Within PBE0-D3(BJ) on r2SCAN+rVV10 geometries, the reaction Si-CH3 + HF → Si-F + CH4 of one molecule with one Si-CH3 bond in hydrogenated amorphous silicon-carbon alloy (a-SiC:H) with 42 at.% H (model composition Si40C44H60) (at one typical 1.88 Å bond of the attacked SiC4 unit, leaving-group C attached to 3 H and 1 Si, its other bonds at 106°, 108° and 120° to this one) (remark: not checked against measurements; the glass is a bond-switching model) is found to have an energy of the molecule beside the bond before it reacts (relative to the free gas and the empty glass) of -0.24 eV.